{"formula": "amorphous HfO2 with 6.7 OH per nm², carrying the product of O-H* + Ru(EtCp)2 → O-Ru(EtCp)* + EtCpH", "case": "H2 adsorbed, 1.19 nm² cell, gas at 10 Pa", "xc": "transition-state theory on r2SCAN+rVV10", "remark": "not checked against measurements; one patch of a glass that a learned potential made; the adsorbed molecule has a nearly broken bond; the reference surface relaxed to a lower form", "log10(equilibrium coverage) of the molecularly adsorbed species at 250 °C, as a fraction of sites and with reactions neglected": -8.6}
{"formula": "non-crystalline SiO₂ with 4.1 surface OH groups per square nanometer", "case": "bis(ethylcyclopentadienyl)ruthenium adsorbed on a full inhibitor layer of butyl(dimethylamino)dimethylsilane (bound by SiMe2(nBu)(NMe2) + H* → SiC6H15* + C2H7N; 2.1 per nm²), surface cell area 1.45 nm², p = 10 Pa", "xc": "transition-state theory on HSE06-D3(BJ)//r2SCAN+rVV10", "remark": "not checked against measurements; one patch of a glass that a learned potential made; the slab has a lower form; with estimated vibrations", "log10(equilibrium coverage) of the molecularly adsorbed species at 250 °C, as a fraction of sites and with reactions neglected": -7.7}
{"formula": "bare Cu(111)", "case": "dichlorobis(cyclopentadienyl)hafnium adsorbed on a full inhibitor layer of aniline (bound by aniline → C6H6N* + ½ H2; 5.4 per nm²), 1.48 nm² cell, gas at 10 Pa", "xc": "transition-state theory on rev-vdW-DF2//r2SCAN+rVV10", "remark": "not checked against measurements; with estimated vibrations", "log10(equilibrium coverage) of the molecularly adsorbed species at 250 °C, as a fraction of sites and with reactions neglected": -10.6}
{"formula": "β-Si3N4(0001) with 6.0 OH and 6.0 NH per nm²", "case": "(1,3-cyclohexadiene)(p-cymene)ruthenium adsorbed, 1.50 nm² cell, gas at 10 Pa", "xc": "transition-state theory on optB88-vdW//r2SCAN+rVV10", "remark": "not checked against measurements; the slab has a lower form", "log10(equilibrium coverage) of the molecularly adsorbed species at 250 °C, as a fraction of sites and with reactions neglected": -5.7}
{"formula": "non-crystalline Al₂O₃ with 7.2 surface OH groups per square nanometer", "case": "pentanenitrile adsorbed, surface cell area 1.11 nm², p = 10 Pa", "xc": "transition-state theory on ωB97M-V//r2SCAN+rVV10", "remark": "not checked against measurements; one patch of a glass that a learned potential made; the slab has a lower form", "log10(equilibrium coverage) of the molecularly adsorbed species at 250 °C, as a fraction of sites and with reactions neglected": -2.9}
{"formula": "clean Co(0001) surface", "case": "MoO2Cl2 adsorbed on a full inhibitor layer of acetylacetone (enol) (bound by Hacac → C5H7O2* + ½ H2; 2.7 per nm²), surface cell area 1.47 nm², p = 10 Pa", "xc": "transition-state theory on optB88-vdW//r2SCAN+rVV10", "remark": "not checked against measurements; the adsorbed precursor is ionized, so this holds only at about one per cell; with estimated vibrations", "log10(equilibrium coverage) of the molecularly adsorbed species at 400 °C, as a fraction of sites and with reactions neglected": -8.8}
{"formula": "clean Ru(0001) surface", "case": "tetrakis(dimethylamido)hafnium adsorbed on a full inhibitor layer of butanoic acid (bound by nPrCOOH → C4H7O2* + ½ H2; 6.3 per nm²), surface cell area 1.57 nm², p = 10 Pa", "xc": "transition-state theory on r2SCAN+rVV10", "remark": "not checked against measurements; with estimated vibrations", "log10(equilibrium coverage) of the molecularly adsorbed species at 250 °C, as a fraction of sites and with reactions neglected": -10.6}
{"formula": "amorphous MoO3 with 4.1 OH per nm² (a model of molybdenum's native oxide)", "case": "3-hexyne adsorbed, 1.46 nm² cell, gas at 10 Pa", "xc": "transition-state theory on r2SCAN+rVV10", "remark": "not checked against measurements; one patch of a glass that a learned potential made", "log10(equilibrium coverage) of the molecularly adsorbed species at 250 °C, as a fraction of sites and with reactions neglected": -7.8}